Computed values

hexagonal InBiO₂ (space group P6₃/mmc), -1.2% equibiaxial strain in (112̄0)
functional: DFT (PBEsol)
V/N: 17 Å³/atom

GaAl2PAs2 (space group P3m1)
functional: GFN1-xTB (tight binding)
V/N: 22 Å³/atom

monoclinic GeZr₂O₆ (space group Cm)
functional: r2SCAN+D3(BJ)-ATM
mean high-frequency relative permittivity: 4.303
zero-frequency electronic refractive index (directional average): 2.074

monoclinic Na₂YBiTe₃Se (space group Pm), +2% equibiaxial strain in (010)
functional: DFT (PBEsol)
remark: without LO-TO splitting
ω_max(Γ): 179 cm⁻¹

tetragonal ZrTi₂W (space group P4/mmm)
functional: PBEsol+DMFT
largest long-lived d-shell local moment in the paramagnetic state: 0.173 μB
maximum instantaneous local moment of a d shell: 1.622 μB
mass enhancement m*/m: 1.086

rhombohedral GeSbS₃ (space group R3m)
functional: HSE03+SOC
theoretical band gap: 0.0 eV

orthorhombic Hg₃MgSeTe₃ (space group Pmm2)
functional: GW (G₀W₀@r2SCAN)
theoretical minimum direct band gap: 0.466 eV

tetragonal SrZrPd₂ (space group P4/mmm)
functional: PET-OMAD-S (machine-learned potential)
C44: 21.26 GPa
isotropic Poisson ratio (VRH): 0.336
longitudinal sound velocity vl (polycrystalline): 3.797 km/s
polycrystalline transverse sound velocity: 1.889 km/s
θD from elastic constants: 227.6 K

trigonal SrMn₂F₆ (space group P3̄1m)
functional: r2SCAN+SOC
largest atomic spin magnetic moment: 4.613 μB
largest single-atom μ_orb (magnitude): 0.000 μB

monoclinic Sn₂SiGe₃ (space group Cm)
functional: PET-OMAD-S (machine-learned potential)
bulk elastic modulus: 56 GPa

tetragonal BaSc₂AgZn (space group I4mm)
functional: HSE06 hybrid DFT
theoretical band gap: 0.0 eV

Ca2GeSe4 (space group Ama2)
functional: r2SCAN meta-GGA
mean high-frequency relative permittivity: 5.899
zero-frequency electronic refractive index (directional average): 2.429